Relaxed structures from a DFT study of Zn on Al's site at the Sb core of the 30° Shockley partial in AlSb (F-43m)

They can include metastable forms and reference structures, such as a clean host or a free molecule. Learned potentials proposed many of the starting structures, and made any amorphous part.

The defect in the dipole's cell (Al287Sb288Zn, charge -3), relaxed in r2SCAN:
576
Lattice="23.3494 -21.4254 1.0394 22.1577 21.4254 -0.9375 0 0 17.4789" pbc="T T T"
Sb 13.609 10.236 -0.393
Al 16.148 11.12 -0.258
Al 31.3 11.154 -0.325
Sb 18.729 6.677 -0.207
Sb 26.314 6.672 -0.176
Al 21.254 7.56 -0.173
Al 28.828 7.562 -0.235
Sb 21.232 10.235 -0.187
Sb 28.796 10.232 -0.237
Al 23.756 11.126 -0.18
Sb 16.18 13.805 -0.23
Al 18.718 14.692 -0.152
Al 26.283 14.699 -0.17
Sb 23.878 3.105 -0.091
Al 18.797 4 -0.141
Al 26.387 4 -0.116
Sb 23.762 13.8 -0.139
Sb 18.783 17.369 -0.059
Sb 26.312 17.37 -0.081
Al 16.561 0.444 0.036
Al 24.017 0.433 0.034
Al 21.321 18.278 -0.03
Sb 14.108 -0.501 0.125
Al 14.143 -3.175 0.286
Al 29.27 -3.121 0.255
Sb 31.912 -7.564 0.425
Sb 34.463 -3.91 0.419
Al 11.694 -6.853 0.488
Al 34.444 -6.618 0.528
Sb 11.707 -4.23 0.506
Sb 9.142 -7.621 0.652
Al 6.665 -3.134 0.801
Al 37.024 -3.066 0.913
Sb 6.724 -0.457 1.033
Al 4.269 0.471 1.072
Sb 44.858 -0.465 1.17
Al 42.373 0.448 1.235
Sb 4.608 3.133 1.333
Sb 37.189 -0.404 1.369
Al 7.2 3.955 1.474
Sb 7.258 6.655 1.522
Al 37.578 4.081 1.619
Sb 37.622 6.742 1.657
Al 9.814 7.527 1.746
Sb 35.07 3.261 1.812
Al 32.587 7.624 1.806
Sb 32.573 10.279 1.832
Al 12.341 11.162 1.768
Sb 12.424 3.07 1.874
Al 14.936 3.972 1.949
Sb 14.904 6.664 1.88
Sb 30.095 6.68 1.942
Sb 17.428 10.238 1.939
Al 30.158 4.005 2.007
Sb 22.531 6.673 2.019
Al 17.432 7.555 1.963
Al 25.049 7.561 2.01
Sb 25.019 10.234 2
Al 19.959 11.124 1.996
Al 27.537 11.126 1.957
Sb 19.977 13.802 2.036
Sb 27.533 13.793 1.996
Sb 10.44 -0.671 2.139
Sb 32.738 -0.453 2.122
Sb 20.085 3.114 2.068
Sb 27.654 3.107 2.073
Al 22.6 3.999 2.082
Al 22.505 14.697 2.055
Sb 22.553 17.371 2.147
Al 25.078 18.284 2.126
Sb 25.304 -0.462 2.223
Al 20.269 0.445 2.224
Al 27.812 0.434 2.185
Sb 17.785 -0.457 2.251
Al 12.839 0.458 2.256
Sb 20.393 -18.297 2.4
Al 22.918 -17.394 2.368
Sb 22.994 -14.717 2.447
Sb 22.933 -4.018 2.375
Al 17.891 -3.128 2.386
Al 25.453 -3.133 2.382
Al 17.977 -13.806 2.507
Al 25.529 -13.832 2.464
Sb 25.552 -11.151 2.489
Sb 17.981 -11.137 2.532
Al 20.499 -10.251 2.485
Al 28.09 -10.276 2.547
Sb 20.475 -7.578 2.464
Sb 28.076 -7.592 2.508
Al 15.438 -6.714 2.531
Al 22.995 -6.692 2.45
Sb 15.4 -4.047 2.473
Sb 30.564 -4.014 2.483
Al 33.09 -3.078 2.535
Al 30.608 -6.694 2.587
Al 35.052 0.721 2.621
Sb 33.166 -11.19 2.693
Al 12.953 -10.317 2.653
Sb 12.953 -7.674 2.664
Sb 35.715 -7.56 2.744
Al 10.434 -3.294 2.661
Al 7.888 -6.73 2.858
Sb 7.898 -4.074 2.942
Al 38.263 -6.705 2.984
Sb 38.321 -4.024 3.074
Al 40.883 -3.146 3.176
Sb 3.025 -0.461 3.232
Al 8.153 0.415 3.193
Al 0.551 0.457 3.296
Sb 41.137 -0.475 3.406
Al 38.644 0.399 3.51
Sb 8.547 3.045 3.602
Sb 38.797 3.101 3.754
Sb 11.077 6.564 3.924
Al 36.37 7.618 3.865
Zn 11.094 3.884 3.982
Al 33.868 4.185 4.008
Sb 33.83 6.823 3.999
Al 13.57 7.539 4.031
Sb 13.616 10.243 3.974
Al 31.312 11.15 4.039
Al 28.833 7.573 4.132
Sb 28.801 10.242 4.13
Al 16.147 11.133 4.112
Sb 16.174 13.819 4.144
Sb 16.263 3.114 4.179
Sb 31.426 3.109 4.179
Al 18.783 3.998 4.232
Sb 18.728 6.676 4.161
Sb 26.32 6.673 4.192
Al 21.252 7.559 4.197
Sb 21.233 10.235 4.182
Al 23.757 11.128 4.189
Sb 23.767 13.802 4.227
Al 18.714 14.698 4.224
Al 26.289 14.704 4.195
Al 31.519 0.413 4.332
Sb 23.876 3.107 4.278
Al 26.384 3.999 4.251
Sb 18.77 17.375 4.325
Sb 26.333 17.374 4.276
Al 21.309 18.28 4.349
Sb 21.534 -0.453 4.423
Sb 29.02 -0.461 4.415
Al 16.49 0.448 4.402
Al 24.035 0.436 4.4
Sb 24.158 -18.292 4.546
Sb 14.017 -0.467 4.49
Al 19.142 -17.4 4.603
Al 26.709 -17.4 4.57
Sb 26.789 -14.719 4.649
Al 21.737 -13.827 4.64
Sb 24.263 -7.585 4.646
Al 19.21 -6.688 4.65
Sb 19.152 -4.017 4.582
Sb 26.732 -4.028 4.592
Al 14.118 -3.138 4.639
Al 21.659 -3.125 4.551
Al 29.256 -3.125 4.634
Sb 19.215 -14.72 4.677
Al 29.348 -13.864 4.737
Sb 29.369 -11.168 4.743
Sb 21.754 -11.148 4.668
Al 24.282 -10.262 4.67
Al 16.723 -10.25 4.729
Sb 16.7 -7.584 4.716
Al 26.792 -6.704 4.677
Sb 14.216 -11.155 4.831
Sb 31.917 -7.565 4.795
Al 11.679 -6.773 4.838
Sb 11.663 -4.131 4.849
Sb 34.481 -3.91 4.784
Al 31.909 -10.266 4.857
Al 34.45 -6.619 4.894
Sb 9.149 -7.617 5.016
Al 6.69 -3.115 5.163
Al 35.11 0.721 5.236
Al 37.063 -3.102 5.264
Sb 6.799 -0.448 5.353
Al 4.328 0.459 5.399
Sb 44.806 -0.462 5.574
Al 42.314 0.446 5.646
Sb 37.421 -0.474 5.722
Sb 4.629 3.123 5.701
Al 7.237 3.915 5.769
Sb 7.269 6.627 5.877
Al 37.604 4.084 5.959
Sb 37.631 6.745 6.028
Al 9.819 7.522 6.047
Sb 35.114 3.238 6.136
Al 12.341 11.162 6.131
Sb 10.308 -0.618 6.188
Sb 12.433 3.037 6.19
Sb 14.902 6.658 6.232
Al 32.582 7.642 6.211
Sb 32.57 10.297 6.219
Al 14.925 3.964 6.341
Al 30.148 4.014 6.345
Sb 30.091 6.689 6.312
Al 17.428 7.553 6.328
Sb 17.429 10.236 6.304
Al 27.539 11.131 6.326
Sb 20.082 3.115 6.437
Sb 27.646 3.11 6.443
Sb 22.532 6.673 6.388
Al 25.05 7.562 6.377
Sb 25.021 10.236 6.369
Al 19.96 11.122 6.364
Sb 19.983 13.8 6.401
Sb 27.537 13.799 6.363
Al 22.512 14.697 6.421
Sb 32.957 -0.392 6.475
Al 22.598 3.998 6.452
Sb 22.568 17.372 6.509
Al 25.096 18.285 6.483
Sb 25.273 -0.464 6.614
Sb 17.754 -0.45 6.608
Al 12.678 0.407 6.645
Al 20.249 0.445 6.588
Al 27.769 0.436 6.585
Al 22.908 -17.396 6.742
Sb 20.379 -18.299 6.775
Sb 22.992 -14.717 6.818
Al 25.527 -13.828 6.833
Sb 20.471 -7.575 6.841
Al 22.991 -6.692 6.824
Sb 15.374 -4.022 6.835
Sb 22.926 -4.018 6.752
Sb 30.59 -3.992 6.848
Al 17.871 -3.12 6.754
Al 25.445 -3.134 6.757
Al 17.982 -13.8 6.876
Sb 17.981 -11.131 6.907
Sb 25.555 -11.147 6.857
Al 28.094 -10.269 6.911
Al 20.499 -10.248 6.858
Sb 28.087 -7.583 6.875
Al 15.425 -6.689 6.899
Al 33.121 -3.044 6.893
Al 12.942 -10.277 7.023
Sb 12.93 -7.624 7.022
Al 30.621 -6.678 6.954
Al 10.401 -3.118 7.009
Sb 33.166 -11.194 7.067
Sb 35.711 -7.56 7.117
Al 7.891 -6.712 7.219
Sb 7.91 -4.061 7.305
Al 38.257 -6.701 7.365
Sb 38.303 -4.018 7.473
Al 40.864 -3.137 7.56
Sb 3.071 -0.459 7.569
Al 8.267 0.351 7.578
Al 0.596 0.454 7.647
Sb 41.048 -0.459 7.83
Al 38.546 0.473 7.969
Sb 8.524 3.033 7.985
Sb 38.783 3.148 8.139
Al 36.366 7.622 8.232
Al 11.109 3.872 8.312
Sb 11.077 6.594 8.282
Sb 13.613 10.239 8.341
Al 33.866 4.064 8.351
Sb 33.855 6.735 8.357
Al 13.603 7.535 8.391
Al 31.302 11.176 8.41
Sb 16.274 3.109 8.55
Sb 31.391 3.137 8.537
Sb 18.727 6.678 8.528
Al 28.828 7.571 8.504
Sb 28.8 10.243 8.5
Al 16.15 11.123 8.478
Sb 16.183 13.808 8.509
Al 31.604 0.473 8.618
Sb 23.874 3.107 8.65
Al 18.789 4 8.606
Al 26.385 4.002 8.624
Sb 26.315 6.676 8.564
Al 21.253 7.561 8.566
Sb 21.234 10.237 8.552
Al 23.758 11.13 8.558
Sb 23.769 13.805 8.597
Al 18.722 14.694 8.588
Al 26.29 14.708 8.562
Sb 26.334 17.379 8.646
Sb 29.098 -0.451 8.748
Sb 18.79 17.371 8.683
Al 21.33 18.278 8.712
Sb 21.494 -0.453 8.802
Al 16.459 0.44 8.771
Al 24 0.434 8.782
Sb 24.169 -18.293 8.91
Al 26.718 -17.4 8.923
Al 21.642 -3.125 8.923
Sb 13.982 -0.466 8.853
Al 19.144 -17.395 8.981
Sb 19.216 -14.717 9.048
Sb 26.794 -14.72 9.013
Al 21.739 -13.825 9.012
Sb 21.76 -11.147 9.038
Al 24.286 -10.26 9.039
Sb 24.27 -7.583 9.013
Al 19.195 -6.684 9.022
Al 26.8 -6.699 9.043
Sb 19.13 -4.012 8.953
Sb 26.744 -4.021 8.958
Al 14.096 -3.128 9.016
Al 29.27 -3.12 8.996
Al 29.352 -13.867 9.08
Sb 29.369 -11.171 9.105
Al 16.711 -10.244 9.098
Sb 16.681 -7.574 9.086
Sb 14.197 -11.137 9.202
Al 31.906 -10.266 9.223
Sb 31.913 -7.566 9.167
Al 11.662 -6.716 9.202
Sb 11.623 -4.071 9.193
Sb 34.463 -3.912 9.159
Al 34.445 -6.62 9.267
Sb 9.144 -7.597 9.383
Al 6.693 -3.117 9.523
Al 37.024 -3.068 9.654
Sb 6.804 -0.443 9.71
Al 4.332 0.458 9.762
Sb 44.873 -0.466 9.931
Al 42.385 0.445 9.987
Sb 37.188 -0.407 10.112
Sb 4.631 3.127 10.063
Al 7.224 3.959 10.141
Sb 7.255 6.656 10.244
Al 37.578 4.081 10.359
Sb 37.623 6.742 10.397
Al 9.808 7.52 10.433
Al 32.589 7.637 10.544
Al 12.345 11.158 10.501
Sb 12.434 3.045 10.588
Sb 35.07 3.261 10.551
Sb 14.907 6.668 10.609
Sb 32.57 10.296 10.569
Sb 10.287 -0.59 10.68
Al 14.947 3.98 10.698
Al 30.159 4.011 10.745
Sb 30.097 6.688 10.68
Al 17.438 7.557 10.7
Al 25.046 7.562 10.749
Sb 17.43 10.239 10.677
Sb 25.019 10.235 10.739
Al 19.962 11.127 10.735
Al 27.537 11.131 10.695
Sb 27.533 13.799 10.732
Sb 20.077 3.111 10.811
Sb 27.656 3.111 10.811
Al 22.595 3.996 10.824
Sb 22.527 6.671 10.758
Sb 19.984 13.805 10.775
Al 22.514 14.702 10.793
Sb 32.739 -0.454 10.86
Al 27.813 0.437 10.922
Sb 22.574 17.377 10.886
Al 25.106 18.289 10.857
Sb 25.306 -0.461 10.96
Sb 17.697 -0.448 11.002
Al 12.666 0.388 11.025
Al 20.207 0.439 10.971
Sb 20.397 -18.3 11.141
Al 22.923 -17.397 11.108
Sb 22.931 -4.018 11.113
Al 17.852 -3.117 11.131
Al 25.451 -3.133 11.121
Sb 22.998 -14.72 11.187
Al 17.977 -13.804 11.246
Al 25.533 -13.833 11.2
Sb 25.554 -11.153 11.227
Al 20.499 -10.249 11.223
Sb 20.474 -7.577 11.201
Sb 28.078 -7.594 11.243
Al 22.994 -6.692 11.188
Sb 15.35 -4.014 11.214
Sb 30.565 -4.014 11.223
Sb 17.981 -11.134 11.268
Al 28.091 -10.277 11.276
Al 15.41 -6.681 11.275
Al 30.609 -6.694 11.326
Al 33.09 -3.079 11.274
Sb 33.17 -11.197 11.433
Al 12.928 -10.237 11.395
Sb 12.897 -7.569 11.404
Al 10.383 -3.102 11.384
Al 35.051 0.722 11.359
Sb 35.716 -7.563 11.484
Al 7.886 -6.719 11.59
Al 38.264 -6.707 11.723
Sb 7.906 -4.068 11.669
Sb 38.323 -4.026 11.814
Al 40.887 -3.148 11.916
Al 8.211 0.412 11.908
Sb 3.112 -0.454 11.966
Al 0.615 0.449 12.041
Sb 41.138 -0.478 12.151
Al 38.646 0.396 12.251
Sb 8.487 3.074 12.358
Sb 38.8 3.097 12.492
Al 36.365 7.631 12.592
Al 11.07 3.889 12.693
Al 33.868 4.188 12.745
Sb 11.073 6.603 12.666
Sb 33.829 6.827 12.735
Sb 13.612 10.239 12.715
Al 13.605 7.536 12.772
Al 31.313 11.157 12.779
Sb 16.255 3.102 12.922
Sb 31.427 3.111 12.916
Sb 18.723 6.67 12.901
Sb 26.321 6.675 12.93
Al 21.25 7.556 12.937
Al 28.834 7.577 12.87
Sb 21.232 10.234 12.922
Sb 28.802 10.247 12.869
Al 16.149 11.128 12.851
Al 23.757 11.128 12.928
Sb 16.175 13.815 12.883
Al 26.295 14.705 12.935
Sb 23.879 3.106 13.015
Al 18.782 3.991 12.977
Al 26.387 4 12.99
Sb 23.771 13.804 12.968
Al 18.716 14.696 12.963
Sb 26.342 17.38 13.023
Sb 21.526 -0.456 13.144
Al 24.03 0.434 13.131
Al 31.521 0.414 13.069
Sb 18.777 17.374 13.064
Al 21.318 18.28 13.084
Sb 29.023 -0.461 13.15
Al 16.397 0.433 13.181
Sb 24.175 -18.295 13.283
Al 19.145 -17.402 13.341
Al 26.724 -17.403 13.294
Sb 19.143 -4.018 13.309
Sb 26.735 -4.03 13.328
Al 21.653 -3.127 13.285
Sb 13.882 -0.468 13.292
Sb 19.219 -14.723 13.413
Sb 26.793 -14.721 13.386
Al 21.74 -13.828 13.378
Sb 21.758 -11.15 13.405
Al 24.284 -10.263 13.407
Sb 16.693 -7.581 13.441
Sb 24.265 -7.586 13.382
Al 19.205 -6.688 13.383
Al 26.795 -6.706 13.414
Al 14.084 -3.131 13.409
Al 29.257 -3.124 13.372
Al 29.344 -13.851 13.457
Sb 29.367 -11.16 13.476
Sb 14.207 -11.137 13.546
Al 16.72 -10.246 13.461
Sb 31.918 -7.568 13.534
Sb 34.48 -3.912 13.523
Al 31.909 -10.27 13.594
Al 11.633 -6.666 13.607
Al 34.451 -6.621 13.633
Sb 11.576 -3.989 13.616
Sb 9.138 -7.607 13.756
Al 6.713 -3.143 13.896
Al 37.062 -3.103 14.002
Al 35.107 0.722 13.974
Sb 6.915 -0.467 14.087
Al 4.417 0.452 14.155
Sb 44.83 -0.462 14.304
Al 42.33 0.445 14.381
Sb 4.638 3.128 14.439
Sb 37.415 -0.475 14.459
Al 7.21 3.993 14.53
Sb 7.252 6.68 14.62
Al 37.603 4.084 14.691
Sb 37.631 6.744 14.751
Al 9.808 7.527 14.824
Sb 35.113 3.238 14.873
Al 32.582 7.639 14.949
Al 12.344 11.162 14.876
Sb 12.389 3.033 14.967
Sb 14.894 6.649 14.988
Sb 30.091 6.688 15.049
Sb 17.425 10.229 15.046
Sb 32.569 10.294 14.956
Al 14.933 3.956 15.076
Al 30.149 4.013 15.083
Sb 22.531 6.671 15.127
Al 17.429 7.544 15.072
Al 25.05 7.559 15.115
Sb 25.017 10.231 15.108
Al 19.958 11.118 15.104
Al 27.535 11.122 15.067
Sb 19.982 13.797 15.141
Sb 27.525 13.789 15.109
Sb 32.956 -0.392 15.214
Sb 20.089 3.111 15.174
Sb 27.647 3.109 15.181
Al 22.604 3.996 15.19
Al 22.512 14.696 15.161
Sb 22.569 17.372 15.25
Al 25.098 18.287 15.226
Sb 17.768 -0.461 15.326
Sb 25.277 -0.466 15.342
Al 20.26 0.44 15.313
Al 27.772 0.436 15.319
Sb 20.385 -18.299 15.512
Al 22.915 -17.398 15.476
Sb 22.929 -4.021 15.483
Al 17.878 -3.131 15.49
Al 25.447 -3.137 15.492
Al 12.646 0.403 15.534
Sb 22.995 -14.719 15.556
Al 17.983 -13.803 15.609
Al 25.53 -13.829 15.571
Sb 17.983 -11.135 15.636
Sb 25.555 -11.148 15.596
Al 20.501 -10.25 15.592
Sb 20.474 -7.579 15.57
Sb 28.087 -7.584 15.614
Al 15.43 -6.709 15.634
Al 22.993 -6.694 15.559
Sb 15.382 -4.044 15.565
Sb 30.59 -3.992 15.586
Al 33.121 -3.044 15.631
Al 12.94 -10.282 15.743
Al 28.094 -10.27 15.652
Sb 12.928 -7.628 15.73
Al 30.621 -6.678 15.692
Sb 33.169 -11.192 15.807
Sb 35.711 -7.561 15.857
Al 10.389 -3.251 15.929
Al 7.881 -6.746 15.968
Al 38.257 -6.702 16.104
Sb 7.875 -4.093 16.07
Sb 38.303 -4.018 16.21
Al 40.864 -3.136 16.295
Sb 3.103 -0.456 16.306
Al 0.615 0.453 16.378
Al 8.007 0.462 16.377
Sb 10.385 -0.662 16.627
Sb 41.045 -0.457 16.557
Al 38.544 0.477 16.702
Sb 8.467 3.101 16.74
Sb 38.781 3.152 16.874
Sb 11.063 6.6 17.05
Al 36.37 7.605 16.958
Al 11.083 3.883 17.112
Al 33.865 4.06 17.089
Sb 33.855 6.729 17.094
Al 13.597 7.532 17.152
Sb 16.282 3.105 17.287
Sb 31.39 3.134 17.276
Al 31.602 0.471 17.358
Sb 21.517 -0.457 17.523
Sb 29.095 -0.453 17.486
Sb 24.169 -18.293 17.648
Al 19.145 -17.394 17.716
Al 26.714 -17.399 17.667
Al 21.738 -13.825 17.748
Sb 19.148 -4.023 17.682
Sb 26.743 -4.022 17.696
Al 21.655 -3.128 17.656
Sb 19.215 -14.715 17.785
Sb 26.792 -14.718 17.754
Al 29.345 -13.855 17.849
Sb 21.758 -11.147 17.775
Al 16.718 -10.26 17.831
Al 24.286 -10.26 17.778
Sb 16.695 -7.593 17.815
Sb 24.269 -7.583 17.751
Al 19.206 -6.694 17.754
Al 26.799 -6.7 17.783
Sb 14.205 -11.16 17.916
Sb 29.366 -11.162 17.851
Al 31.905 -10.264 17.967
